DFT results

Calculations on an O atom (bonded to 3 Ga; 3.80 Å from the defect) at an O vacancy (charge 0; the missing O was bonded to 3 Ga; nearest metals Ga at 1.6 Å, Ga at 1.6 Å, Ga at 2.9 Å, Zn at 3.7 Å and Ga at 3.7 Å) in gallium zinc oxide (amorphous, 5 Ga per 1 Zn) with r2SCAN (remark: not checked against measurements; a learned potential made the glass; with the core hole its sign may differ) yield an initial-state ΔBE(O 1s) vs. the O mean in the defect-free film of 0.12 eV and an O 1s BE shift (initial state only, same atom, defective minus pristine) of 0.20 eV.
Calculations on an O atom (bonded to 4 Zn; 2.88 Å from the defect) at an O vacancy holding one H (charge +1; as H on metal; the missing O was bonded to 2 Ga and 2 Zn; nearest metals Ga at 1.8 Å, Ga at 1.9 Å, Zn at 2.5 Å, Zn at 2.7 Å and Zn at 3.3 Å) in a-InGaZnO (In:Ga:Zn = 1:1:4) with r2SCAN (remark: not checked against measurements; a learned potential made the glass; includes a lasting rearrangement of the glass; without the cell's charged background, about 0.2 eV higher per unit of positive charge; with the core hole its sign may differ) yield an initial-state ΔBE(O 1s) vs. the O mean in the defect-free film of 0.09 eV and an O 1s BE shift (initial state only, same atom, defective minus pristine) of 0.09 eV.
With r2SCAN, we obtain for an O atom (bonded to 3 Ga; to 1 In and 2 Ga without the defect; 1.74 Å from the defect) at interstitial H (charge -1; as a hydroxyl; nearest metals Ga at 2.4 Å, In at 2.7 Å, Ga at 2.8 Å, Ga at 3.1 Å and Ga at 3.2 Å) in indium gallium oxide (amorphous, 1 In per 2 Ga) (remark: not checked against measurements; a learned potential made the glass; metals trap two of the electrons, and in HSE06 such forms are almost never as stable as charge +1; includes a lasting rearrangement of the glass; without the cell's charged background, about 0.2 eV higher per unit of positive charge; with the core hole its sign may differ) an initial-state ΔBE(O 1s) vs. the O mean in the defect-free film of 0.19 eV and an O 1s BE shift (initial state only, same atom, defective minus pristine) of 0.58 eV.
With r2SCAN, we obtain for an O atom (bonded to 1 In and 3 Zn; 3.18 Å from the defect) at interstitial H (charge -1; as a hydroxyl; nearest metals Zn at 2.4 Å, Zn at 2.4 Å, Zn at 2.5 Å, In at 2.5 Å and In at 3.1 Å) in indium zinc oxide (amorphous, 5 In per 1 Zn) (remark: not checked against measurements; a learned potential made the glass; metals trap two of the electrons, and in HSE06 such forms are almost never as stable as charge +1; includes a lasting rearrangement of the glass; without the cell's charged background, about 0.2 eV higher per unit of positive charge; with the core hole its sign may differ) an initial-state ΔBE(O 1s) vs. the O mean in the defect-free film of 0.39 eV and an O 1s BE shift (initial state only, same atom, defective minus pristine) of 0.21 eV.